Relaxed structures from a DFT study of a Si dangling bond (backed by two O and one Si) near the interface of SiO2 on Si(111)

They can include metastable forms and reference structures, such as a clean host or a free molecule. Learned potentials proposed many of the starting structures, and made any amorphous part.

A reaction's end (ClH6O85Si182, net moment 1 μB), relaxed in r2SCAN:
274
Lattice="11.5491 0 0 0 13.3358 0 -0.2515 0.7446 30.4363" pbc="T T T"
Si 9.548 3.627 0.539
Si 7.623 0.196 0.638
Si 11.442 0.287 0.701
Si 1.959 3.448 0.722
Si 0.042 6.906 0.731
Si 3.764 6.935 0.749
Si 1.857 10.276 0.71
Si 5.615 10.337 0.689
Si 9.592 10.258 0.663
Si 3.782 0.386 0.767
Si 5.677 3.599 0.798
Si 7.622 6.856 0.835
Si 7.595 9.168 1.343
Si 7.651 2.462 1.37
Si 11.46 2.514 1.433
Si 1.853 12.519 1.429
Si 1.903 5.714 1.479
Si 9.617 5.808 1.466
Si 11.497 9.14 1.484
Si 3.757 9.159 1.516
Si 5.678 12.528 1.496
Si 9.547 12.468 1.474
Si 5.669 5.814 1.574
Si 3.823 2.499 1.734
Si 7.62 9.158 3.745
Si 7.649 2.47 3.766
Si 11.474 2.496 3.81
Si 1.876 5.77 3.843
Si 9.59 5.802 3.825
Si 11.481 9.142 3.833
Si 1.851 12.497 3.804
Si 9.55 12.476 3.827
Si 5.69 5.818 3.904
Si 3.776 9.154 3.859
Si 5.694 12.5 3.851
Si 3.794 2.486 4.025
Si 1.827 1.363 4.649
Si 9.556 1.368 4.599
Si 7.645 4.693 4.588
Si 11.49 4.695 4.641
Si 1.853 8.013 4.604
Si 9.537 8.04 4.583
Si 5.713 8.057 4.62
Si 3.763 11.384 4.628
Si 7.621 11.362 4.597
Si 11.48 11.371 4.605
Si 5.746 1.368 4.662
Si 3.782 4.716 4.719
Si 7.643 4.702 6.95
Si 1.835 1.358 7.007
Si 5.73 1.361 7.007
Si 9.554 1.366 6.963
Si 3.783 4.709 7.047
Si 11.487 4.699 6.989
Si 1.857 8.024 6.958
Si 9.547 8.038 6.956
Si 5.713 8.051 6.975
Si 3.771 11.376 6.988
Si 7.631 11.358 6.961
Si 11.476 11.368 6.963
Si 9.553 3.589 7.748
Si 11.478 6.929 7.75
Si 1.84 10.245 7.748
Si 7.643 0.238 7.766
Si 11.457 0.242 7.78
Si 3.78 0.261 7.78
Si 1.849 3.585 7.786
Si 5.728 3.591 7.763
Si 3.784 6.94 7.771
Si 7.626 6.925 7.753
Si 5.702 10.268 7.769
Si 9.554 10.256 7.761
Si 3.78 0.259 10.146
Si 1.852 3.587 10.133
Si 5.735 3.589 10.109
Si 9.553 3.595 10.097
Si -0.057 6.927 10.109
Si 3.786 6.928 10.119
Si 7.625 6.93 10.117
Si 1.835 10.237 10.104
Si 5.706 10.263 10.127
Si 9.558 10.259 10.129
Si 7.634 13.573 10.118
Si 11.453 13.575 10.138
Si -0.09 2.474 10.885
Si 3.8 2.506 10.889
Si 7.65 2.458 10.89
Si 1.866 5.811 10.911
Si 5.7 5.803 10.904
Si 9.56 5.826 10.867
Si -0.085 9.13 10.939
Si 3.768 9.149 10.885
Si 7.634 9.155 10.913
Si 1.839 12.455 10.883
Si 5.709 12.478 10.931
Si 9.527 12.471 10.959
Si -0.086 2.472 13.227
Si 3.815 2.53 13.236
Si 7.668 2.452 13.24
Si 9.575 5.831 13.212
Si 3.764 9.145 13.227
Si 1.83 12.439 13.23
Si 1.884 5.806 13.274
Si 5.697 5.792 13.263
Si -0.096 9.116 13.316
Si 7.64 9.158 13.277
Si 5.708 12.478 13.297
Si 9.501 12.479 13.335
Si 1.88 1.365 13.855
Si 7.669 4.689 13.936
Si 5.716 1.394 14.017
Si -0.064 4.695 13.989
Si 5.698 8.035 13.957
Si 3.766 11.354 14.025
Si 9.573 1.377 14.133
Si 1.866 8.023 14.065
Si 9.511 8.003 14.128
Si 11.426 11.354 14.05
Si 3.784 4.717 14.172
Si 7.589 11.343 14.188
Si 1.891 1.346 16.137
Si -0.021 4.708 16.342
Si 7.721 4.654 16.253
Si 5.689 8.035 16.276
Si 5.708 1.405 16.358
Si 1.889 8.024 16.426
Si 11.362 11.326 16.4
Si 3.733 11.35 16.371
Si 9.604 1.387 16.534
Si 9.464 7.935 16.528
Si 3.81 4.722 16.606
Si 7.542 11.318 16.612
Si 3.78 13.596 17.03
Si 1.764 10.273 17.091
Si 0.055 13.565 17.071
Si 5.827 3.629 17.155
Si 7.444 6.778 17.176
Si -0.048 6.921 17.173
Si 7.591 13.629 17.168
Si 1.882 3.455 17.261
Si 9.641 3.665 17.257
Si 3.858 7.029 17.323
Si 9.48 10.146 17.315
Si 5.544 10.154 17.285
H 1.26 4.81 17.796
H 3.74 13.637 18.511
O 1.665 2.739 18.747
O 6.917 6.451 18.732
O 1.643 10.345 18.722
O 0.526 13.618 18.66
O 7.375 0.499 18.792
O 6.145 3.859 18.77
O 9.757 3.934 18.89
O 4.161 7.433 18.92
O 5.218 9.86 18.899
O 9.546 9.924 18.965
Si 0.087 6.901 19.514
Si 1.201 1.44 19.574
Si 6.555 5.152 19.669
Si 4.516 8.729 19.862
O 10.193 6.329 20.047
O 0.513 8.366 20.091
Si 1.586 9.603 20.146
O 7.92 11.619 20.066
Si 7.996 13.226 20.137
Si 9.52 4.842 20.225
Cl 1.542 5.592 20.174
O 9.529 13.686 20.291
O 2.474 0.837 20.362
Si 8.883 10.357 20.378
O 7.925 4.877 20.486
O 3.1 9.177 20.509
O 0.084 1.836 20.671
O 5.297 5.347 20.685
O 7.977 9.214 21.068
O 5.503 8.508 21.15
O 1.097 10.701 21.214
Si 10.572 0.864 21.407
O 10.025 10.733 21.439
O 7.204 13.764 21.401
O 4.752 1.342 21.511
O 10.188 4.207 21.531
Si 3.155 1.367 21.717
O 2.677 2.886 22.049
Si -0.145 11.301 22.037
O 11.338 12.915 22.019
Si 6.692 9.168 22.058
Si 5.156 5.521 22.292
Si 6.034 0.887 22.37
O 9.852 1.786 22.536
O 6.307 10.648 22.601
O 6.615 6.088 22.678
O 1.444 7.314 22.725
Si 10.383 3.3 22.842
O 3.927 6.484 22.756
O 2.7 13.746 22.946
O 5.037 4.138 23.132
O 0.366 3.153 23.238
H 0.834 7.852 23.239
O 6.6 2.074 23.289
O 5.611 13.023 23.338
Si 1.933 3.368 23.415
O 7.066 8.41 23.461
Si 2.518 6.453 23.581
O 0.018 10.802 23.554
O 2.182 4.895 23.765
Si 6.061 11.59 23.889
Si 7.009 6.891 24.01
Si 5.979 3.284 24.133
O 9.689 4.005 24.106
Si 2.327 0.778 24.487
O 2.426 2.39 24.62
O 8.421 6.334 24.608
O 7.214 4.076 24.781
O 4.843 11.094 24.819
O 7.369 11.744 24.847
H 9.92 13.091 24.841
O 0.808 13.683 24.78
O 2.326 10.964 24.929
Si 8.641 4.769 25.041
Si 0.764 10.587 24.96
O 5.791 6.612 25.066
O 2.441 7.037 25.108
O 0.701 9.008 25.269
O 5.071 2.784 25.37
O 3.356 13.317 25.451
Si 3.574 11.715 25.606
Si 11.137 13.068 25.648
O 0.037 11.544 26.04
Si 1.536 7.912 26.121
Si 7.564 11.988 26.439
O 9.093 4.664 26.592
Si 5.753 6.242 26.649
O 7.536 13.559 26.813
Si 5.095 3.215 26.929
O 8.967 11.315 26.891
O 5.801 4.673 27.024
O 0.377 7.142 26.971
O 10.907 13.936 26.982
O 7.084 6.979 27.152
O 2.525 8.598 27.204
O 3.777 11.429 27.19
O 4.409 6.785 27.325
O 6.389 11.273 27.26
O 3.624 3.291 27.566
O 5.903 2.099 27.761
O 8.463 2.438 27.799
O 10.925 3.148 27.778
O 10.653 9.381 27.773
O 1.549 1.755 27.901
Si 9.417 3.723 27.872
Si 7.311 1.345 27.955
Si -0.052 1.653 28.04
Si 3.809 8.086 28.046
O 4.948 9.225 28.044
Si 5.048 10.835 28.005
O 9.502 7.052 28.106
Si 10.935 7.799 28.078
Si 9.327 10.274 28.072
O 8.088 9.231 28.208
Si 7.996 7.619 28.283
Si 2.677 2.614 28.675
O 9.233 4.451 29.314
O 7.354 14.038 29.436
O 11.076 1.1 29.496
O 0.045 7.641 29.536
O 3.395 7.701 29.545
O 9.479 11.094 29.453
O 5.093 11.365 29.52
O 3.502 1.559 29.6
O 1.978 3.797 29.561
O 7.286 7.233 29.666
H 1.621 10.974 29.654
H 5.255 4.37 29.754

A reaction's end (ClH6O85Si182, net moment 1 μB), relaxed in r2SCAN:
274
Lattice="11.5491 0 0 0 13.3358 0 -0.2515 0.7446 30.4363" pbc="T T T"
Si 9.546 3.639 0.559
Si 7.624 0.209 0.654
Si 11.444 0.297 0.704
Si 1.956 3.463 0.738
Si 0.039 6.92 0.743
Si 1.854 10.288 0.722
Si 9.591 10.272 0.671
Si 5.611 10.352 0.691
Si 3.782 0.4 0.783
Si 5.674 3.611 0.815
Si 3.764 6.947 0.76
Si 7.618 6.87 0.843
Si 7.592 9.182 1.349
Si 7.648 2.475 1.387
Si 11.459 2.523 1.443
Si 1.853 12.532 1.441
Si 1.9 5.729 1.49
Si 9.613 5.822 1.478
Si 3.756 9.171 1.525
Si 11.493 9.154 1.496
Si 5.678 12.54 1.507
Si 9.549 12.481 1.485
Si 5.668 5.826 1.588
Si 3.82 2.512 1.75
Si 7.647 2.48 3.783
Si 11.472 2.503 3.822
Si 9.587 5.813 3.837
Si 7.618 9.168 3.754
Si 11.479 9.152 3.847
Si 1.849 12.506 3.817
Si 9.551 12.486 3.839
Si 1.875 5.782 3.855
Si 5.689 5.828 3.919
Si 3.776 9.164 3.87
Si 5.693 12.508 3.863
Si 3.792 2.496 4.042
Si 9.555 1.377 4.612
Si 7.645 4.703 4.602
Si 11.489 4.704 4.65
Si 1.852 8.023 4.615
Si 9.535 8.05 4.596
Si 5.713 8.067 4.633
Si 3.763 11.393 4.64
Si 7.62 11.37 4.607
Si 11.48 11.38 4.618
Si 1.825 1.371 4.662
Si 5.744 1.376 4.675
Si 3.78 4.726 4.731
Si 1.834 1.363 7.02
Si 5.729 1.366 7.02
Si 9.554 1.372 6.977
Si 7.644 4.708 6.965
Si 11.487 4.705 6.999
Si 1.857 8.03 6.971
Si 9.546 8.043 6.97
Si 5.715 8.056 6.991
Si 3.771 11.381 7.001
Si 7.631 11.363 6.971
Si 11.476 11.374 6.977
Si 3.783 4.715 7.058
Si 7.643 0.242 7.775
Si 11.457 0.247 7.791
Si 3.78 0.266 7.79
Si 1.85 3.59 7.793
Si 5.729 3.597 7.769
Si 9.556 3.594 7.759
Si 3.785 6.944 7.781
Si 7.628 6.928 7.772
Si 11.478 6.933 7.759
Si 1.841 10.25 7.758
Si 5.704 10.273 7.778
Si 9.555 10.261 7.769
Si 1.858 3.588 10.141
Si 5.741 3.591 10.114
Si 9.562 3.594 10.109
Si -0.054 6.927 10.12
Si 3.791 6.926 10.128
Si 7.632 6.926 10.139
Si 1.84 10.235 10.114
Si 5.712 10.263 10.136
Si 9.563 10.259 10.137
Si 7.638 13.571 10.126
Si 3.784 0.259 10.157
Si 11.457 13.573 10.15
Si -0.078 2.472 10.892
Si 3.809 2.507 10.889
Si 7.657 2.457 10.888
Si 1.872 5.81 10.912
Si 5.704 5.8 10.913
Si 9.572 5.819 10.884
Si -0.08 9.129 10.944
Si 3.776 9.147 10.887
Si 7.641 9.154 10.92
Si 1.845 12.452 10.885
Si 5.715 12.476 10.935
Si 9.533 12.468 10.963
Si 7.675 2.447 13.236
Si -0.071 2.468 13.237
Si 3.831 2.53 13.235
Si 9.586 5.82 13.232
Si 3.775 9.139 13.227
Si 1.835 12.425 13.232
Si 1.891 5.808 13.276
Si 5.707 5.79 13.274
Si -0.092 9.11 13.321
Si 7.649 9.154 13.282
Si 5.714 12.47 13.301
Si 9.506 12.47 13.337
Si 1.904 1.355 13.835
Si 7.676 4.676 13.94
Si 5.73 1.387 14.01
Si -0.043 4.689 14.003
Si 5.71 8.031 13.956
Si 3.776 11.342 14.02
Si 9.584 1.369 14.114
Si 1.878 8.023 14.056
Si 9.52 7.995 14.13
Si -0.115 11.346 14.051
Si 3.788 4.714 14.168
Si 7.598 11.336 14.188
Si 1.943 1.276 16.123
Si 5.732 1.393 16.349
Si 7.706 4.64 16.258
Si 5.708 8.022 16.275
Si -0.032 4.686 16.354
Si 1.906 8.027 16.416
Si 3.751 11.317 16.364
Si 11.371 11.316 16.403
Si 9.607 1.385 16.509
Si 9.472 7.922 16.529
Si 3.818 4.729 16.617
Si 7.554 11.303 16.61
Si 1.851 3.438 16.99
Si 0.056 13.568 17.02
Si 3.834 13.551 17.035
Si -0.025 6.907 17.14
Si 1.774 10.266 17.095
Si 5.823 3.606 17.168
Si 9.621 3.649 17.249
Si 7.452 6.763 17.181
Si 7.612 13.613 17.162
Si 3.869 7.039 17.324
Si 5.563 10.136 17.287
Si 9.494 10.137 17.318
H 3.791 13.591 18.515
O 0.562 13.706 18.617
O 6.924 6.438 18.743
O 1.645 10.328 18.732
O 7.408 0.507 18.789
O 1.499 2.944 18.758
O 6.139 3.843 18.786
O 9.777 3.903 18.895
O 4.167 7.424 18.929
O 5.239 9.849 18.908
O 9.567 9.93 18.975
H 1.425 3.76 19.335
Si 0.075 6.898 19.461
Si 1.174 1.469 19.586
Si 6.558 5.141 19.673
Si 4.536 8.72 19.867
Cl 1.607 5.557 20.098
O 10.228 6.29 20.051
O 0.557 8.313 20.097
Si 1.605 9.579 20.149
O 7.94 11.634 20.083
Si 8.012 13.241 20.14
Si 9.522 4.812 20.223
O 2.543 1.019 20.276
O 9.547 13.71 20.311
Si 8.893 10.362 20.38
O 7.932 4.861 20.487
O 3.12 9.168 20.52
O 0.1 1.851 20.705
O 5.306 5.337 20.699
O 7.989 9.212 21.061
O 5.518 8.497 21.159
O 1.098 10.662 21.225
Si 10.582 0.859 21.44
O 7.22 13.798 21.398
O 4.78 1.403 21.522
O 10.193 4.18 21.531
O 10.029 10.736 21.451
Si 3.187 1.452 21.698
O 2.691 2.962 22.044
Si -0.136 11.287 22.043
O -0.172 12.907 21.993
Si 6.71 9.163 22.059
Si 5.178 5.514 22.307
Si 6.051 0.898 22.379
O 9.892 1.778 22.582
O 6.335 10.646 22.597
O 6.635 6.086 22.686
O 1.452 7.244 22.699
O 3.942 6.472 22.767
Si 10.398 3.309 22.867
O 2.673 13.792 22.867
O 5.065 4.126 23.14
O 0.391 3.197 23.236
H 0.804 7.767 23.18
O 6.614 2.053 23.337
O 5.596 13.008 23.296
Si 1.956 3.393 23.44
O 7.089 8.409 23.461
Si 2.541 6.454 23.606
O 0.015 10.816 23.566
O 2.226 4.899 23.849
Si 6.07 11.592 23.88
Si 7.023 6.892 24.019
O 9.705 4.017 24.122
Si 5.996 3.282 24.162
Si 2.328 0.768 24.436
O 2.447 2.375 24.602
O 8.435 6.338 24.619
O 0.81 13.678 24.734
O 7.233 4.076 24.796
O 4.851 11.078 24.798
O 7.367 11.78 24.844
H 9.928 13.097 24.846
O 2.332 10.947 24.917
Si 0.765 10.594 24.971
Si 8.654 4.777 25.064
O 5.8 6.614 25.066
O 2.445 7.086 25.106
O 0.68 9.021 25.284
O 5.076 2.804 25.395
O 3.37 13.3 25.372
Si 3.584 11.703 25.583
Si 11.151 13.085 25.644
O 0.058 11.568 26.049
Si 1.528 7.934 26.136
Si 7.565 12.007 26.443
O 9.108 4.676 26.61
Si 5.756 6.265 26.656
O 7.535 13.576 26.822
O 8.968 11.33 26.89
Si 5.105 3.239 26.955
O 5.811 4.698 27.036
O 0.374 7.153 26.98
O 10.936 13.974 26.962
O 7.082 7.012 27.151
O 2.517 8.618 27.217
O 3.784 11.453 27.17
O 4.403 6.809 27.314
O 6.387 11.286 27.251
O 3.633 3.316 27.586
O 5.917 2.123 27.78
O 8.479 2.446 27.8
O 10.938 3.167 27.797
O 10.651 9.396 27.775
O 1.564 1.777 27.905
Si 9.427 3.735 27.894
Si 7.321 1.36 27.972
Si -0.035 1.672 28.049
O 4.94 9.246 28.038
Si 5.046 10.855 28.004
O 9.497 7.07 28.109
Si 10.932 7.814 28.089
Si 3.806 8.103 28.054
Si 9.328 10.293 28.08
O 8.086 9.252 28.216
Si 7.993 7.641 28.293
Si 2.685 2.635 28.695
O 9.23 4.462 29.329
O 7.364 14.052 29.448
O 11.088 1.099 29.494
O 0.041 7.656 29.545
O 9.48 11.114 29.457
O 5.088 11.385 29.517
O 3.508 1.575 29.613
O 1.979 3.814 29.575
O 3.405 7.71 29.551
O 7.28 7.249 29.67
H 1.616 10.987 29.665
H 5.252 4.382 29.769

A reaction's end (ClH6O85Si182, net moment 1 μB), relaxed in r2SCAN:
274
Lattice="11.5491 0 0 0 13.3358 0 -0.2515 0.7446 30.4363" pbc="T T T"
Si 9.559 3.634 0.538
Si 7.631 0.202 0.647
Si 11.447 0.29 0.696
Si 1.967 3.451 0.72
Si 0.046 6.909 0.729
Si 1.864 10.277 0.71
Si 5.615 10.341 0.681
Si 9.597 10.261 0.66
Si 3.788 0.389 0.766
Si 5.684 3.602 0.798
Si 3.769 6.944 0.753
Si 7.629 6.86 0.836
Si 7.598 9.173 1.337
Si 7.661 2.469 1.37
Si 11.469 2.515 1.431
Si 1.858 12.521 1.426
Si 1.908 5.717 1.475
Si 9.622 5.812 1.47
Si 11.502 9.143 1.481
Si 3.763 9.163 1.522
Si 5.684 12.529 1.495
Si 9.555 12.469 1.477
Si 5.675 5.817 1.573
Si 3.83 2.502 1.733
Si 7.623 9.157 3.739
Si 7.657 2.47 3.765
Si 11.48 2.493 3.807
Si 1.881 5.768 3.84
Si 9.595 5.801 3.826
Si 11.487 9.141 3.83
Si 1.856 12.493 3.802
Si 5.699 12.496 3.849
Si 9.558 12.473 3.829
Si 5.696 5.815 3.904
Si 3.783 9.151 3.861
Si 3.8 2.483 4.024
Si 1.832 1.359 4.646
Si 9.562 1.365 4.599
Si 7.652 4.691 4.589
Si 11.496 4.691 4.639
Si 1.857 8.01 4.602
Si 9.542 8.041 4.577
Si 5.72 8.054 4.621
Si 3.769 11.379 4.625
Si 7.627 11.358 4.598
Si 11.486 11.368 4.609
Si 5.753 1.365 4.659
Si 3.787 4.713 4.718
Si 9.552 8.036 6.948
Si 1.84 1.349 7.004
Si 5.737 1.353 7.004
Si 9.56 1.36 6.963
Si -0.058 4.692 6.986
Si 3.788 4.702 7.046
Si 7.65 4.695 6.95
Si 1.861 8.016 6.956
Si 5.721 8.043 6.978
Si 3.777 11.361 6.982
Si 7.636 11.351 6.962
Si 11.481 11.361 6.968
Si 11.478 6.923 7.741
Si 3.786 0.246 7.764
Si 7.649 0.231 7.765
Si 11.462 0.236 7.783
Si 1.852 3.576 7.782
Si 5.734 3.584 7.76
Si 9.56 3.581 7.75
Si 3.789 6.933 7.769
Si 7.638 6.918 7.752
Si 1.846 10.235 7.75
Si 9.558 10.249 7.768
Si 5.709 10.259 7.771
Si 1.854 3.574 10.13
Si 5.742 3.578 10.107
Si 9.56 3.583 10.101
Si -0.063 6.92 10.098
Si 3.79 6.919 10.116
Si 7.643 6.922 10.115
Si 1.839 10.221 10.107
Si 9.56 10.248 10.14
Si 5.712 10.251 10.131
Si 3.785 13.565 10.125
Si 7.64 13.562 10.116
Si 11.458 13.566 10.143
Si 3.804 2.474 10.85
Si 7.655 2.446 10.89
Si -0.085 2.464 10.897
Si 1.86 5.805 10.889
Si 5.713 5.8 10.885
Si 9.57 5.809 10.883
Si -0.081 9.117 10.945
Si 3.775 9.137 10.89
Si 7.635 9.141 10.926
Si 1.843 12.439 10.88
Si 5.716 12.467 10.932
Si 9.532 12.463 10.965
Si 7.671 2.439 13.239
Si -0.081 2.465 13.243
Si 3.818 2.469 13.19
Si 5.723 5.794 13.244
Si 9.588 5.81 13.233
Si 3.773 9.13 13.233
Si 1.833 12.418 13.226
Si 1.865 5.806 13.253
Si -0.091 9.098 13.325
Si 7.635 9.137 13.294
Si 5.717 12.468 13.3
Si 9.506 12.469 13.341
Si 1.88 1.338 13.857
Si 7.671 4.671 13.94
Si 5.724 1.384 14.027
Si -0.052 4.685 14.035
Si 3.788 4.679 13.954
Si 5.692 8.02 14.002
Si 3.776 11.341 14.02
Si 9.575 1.368 14.143
Si 1.879 8.012 14.076
Si 9.513 7.987 14.137
Si 11.429 11.338 14.054
Si 7.594 11.328 14.192
Si 1.921 1.32 16.144
Si 7.674 4.643 16.254
Si 5.665 7.999 16.335
Si 5.709 1.406 16.37
Si -0.024 4.712 16.384
Si 1.901 8.01 16.436
Si 3.747 11.335 16.362
Si 11.364 11.319 16.406
Si 9.604 1.4 16.546
Si 9.464 7.923 16.534
Si 7.544 11.309 16.614
Si 3.799 13.569 17.042
Si 1.777 10.267 17.077
Si 0.052 13.564 17.075
Si 1.756 3.405 17.204
Si 7.447 6.76 17.196
Si -0.042 6.932 17.181
Si 7.596 13.623 17.165
Si 5.854 3.599 17.269
Si 9.608 3.694 17.262
Si 5.547 10.149 17.307
Si 9.482 10.134 17.319
Si 3.837 7.031 17.45
Si 3.754 4.649 17.468
H 3.757 13.596 18.522
O 1.329 2.848 18.71
O 1.681 10.364 18.707
O 0.487 13.632 18.676
O 7.365 0.488 18.788
O 6.416 3.775 18.839
O 6.954 6.415 18.759
O 9.73 4.002 18.89
O 5.234 9.934 18.937
H 3.784 4.44 18.951
O 4.132 7.547 19.008
O 9.547 9.906 18.969
Si 0.111 6.962 19.512
Si 1.1 1.505 19.567
Si 6.657 5.121 19.725
Si 4.51 8.838 19.926
O 7.917 11.606 20.046
Cl 1.566 5.625 20.074
O 10.234 6.383 20.075
O 0.553 8.415 20.107
Si 7.965 13.212 20.14
Si 1.593 9.679 20.155
O 2.471 1.018 20.271
Si 9.58 4.888 20.251
O 9.484 13.7 20.337
Si 8.875 10.346 20.376
O 8.004 4.948 20.603
O 3.109 9.32 20.583
O 0.046 1.817 20.74
O 5.359 5.301 20.697
O 7.974 9.205 21.077
O 5.488 8.575 21.206
O 1.056 10.806 21.169
O 10.001 10.731 21.449
O 7.14 13.722 21.394
Si 10.508 0.877 21.469
O 4.726 1.385 21.509
O 10.306 4.228 21.515
Si 3.126 1.45 21.675
O 2.669 2.963 22.056
Si 6.705 9.206 22.088
Si -0.183 11.32 22.05
O 11.243 12.928 22.112
Si 5.164 5.52 22.295
Si 5.996 0.897 22.367
O 9.803 1.845 22.569
O 6.362 10.705 22.602
O 6.596 6.14 22.695
O 3.905 6.46 22.726
O 1.423 7.274 22.71
Si 10.404 3.34 22.851
O 2.636 13.793 22.867
O 5.052 4.151 23.156
H 0.791 7.799 23.21
O 6.601 2.076 23.272
O 0.368 3.127 23.297
O 5.56 13.047 23.349
Si 1.934 3.382 23.446
O 7.058 8.454 23.5
O 0.024 10.764 23.54
Si 2.513 6.449 23.581
O 2.172 4.902 23.833
Si 6.063 11.626 23.892
Si 6.987 6.929 24.033
Si 6 3.283 24.138
O 9.71 4.104 24.078
Si 2.324 0.775 24.436
O 2.459 2.38 24.615
O 8.395 6.372 24.638
O 7.239 4.074 24.776
O 4.854 11.075 24.805
H 9.92 13.102 24.84
O 0.811 13.685 24.765
O 2.329 10.935 24.917
O 7.364 11.801 24.852
Si 8.646 4.804 25.042
Si 0.762 10.577 24.953
O 5.764 6.635 25.079
O 2.454 7.073 25.094
O 0.68 9.005 25.282
O 5.103 2.771 25.378
O 3.363 13.296 25.373
Si 3.577 11.701 25.577
Si 11.144 13.075 25.638
O 0.04 11.549 26.023
Si 1.537 7.919 26.121
Si 7.568 12.013 26.446
O 9.107 4.676 26.59
Si 5.74 6.252 26.658
O 7.553 13.581 26.828
Si 5.105 3.217 26.932
O 8.967 11.323 26.888
O 5.799 4.681 27.018
O 0.384 7.138 26.974
O 10.918 13.94 26.975
O 7.073 6.986 27.16
O 2.52 8.609 27.206
O 3.78 11.448 27.167
O 4.398 6.785 27.347
O 6.391 11.297 27.264
O 3.628 3.289 27.559
O 5.91 2.113 27.782
O 8.467 2.46 27.815
O 10.935 3.152 27.773
O 10.655 9.385 27.769
O 1.555 1.754 27.904
Si 9.431 3.738 27.872
Si 7.32 1.363 27.971
Si -0.046 1.656 28.036
Si 3.806 8.101 28.047
O 4.947 9.239 28.021
Si 5.044 10.85 27.992
O 9.501 7.059 28.092
Si 10.937 7.801 28.072
Si 9.329 10.28 28.067
O 8.087 9.239 28.205
Si 7.997 7.626 28.281
Si 2.685 2.616 28.674
O 9.257 4.469 29.314
O 9.483 11.098 29.449
O 7.367 14.046 29.446
O 11.076 1.102 29.492
O 0.04 7.642 29.534
O 5.076 11.367 29.513
O 3.511 1.562 29.6
O 1.988 3.801 29.559
O 3.397 7.734 29.551
O 7.297 7.238 29.668
H 1.632 10.972 29.653
H 5.263 4.372 29.754
